Simulation summary

With HSE06 on r2SCAN geometries, we obtain for an O atom (bonded to 3 In and 1 Ga; 3.92 Å from the defect) at interstitial H (charge +1; as a hydroxyl; nearest metals Zn at 2.3 Å, Ga at 2.5 Å, Zn at 2.6 Å, Ga at 2.7 Å and Zn at 3.4 Å) in amorphous-phase InGaZnO₄ (remark: such values missed their lab check; a learned potential made the glass) a ¹⁷O QCC (C_Q) of 3.68 MHz.

Calculations on the dissociation step *Co(CH₂CHCH₂)(CO)₃ → *Co(CO)₃ + *CH₂CHCH₂ on the (110) facet of CoAl terminated by both Al and Co with harmonic transition-state theory on rev-vdW-DF2 (remark: this method missed its lab check on barriers; the program warned about an electronic state) yield a 200 °C forward rate constant, log10(k/s⁻¹) of 8.8, a 300 °C forward rate constant, log10(k/s⁻¹) of 9.7, a 400 °C forward rate constant, log10(k/s⁻¹) of 10.3, a log10 of the reverse reaction rate per site in s⁻¹ at unit coverages and 300 °C of -16.9 and a log10 of the reactive sticking probability at 300 °C of -2.7.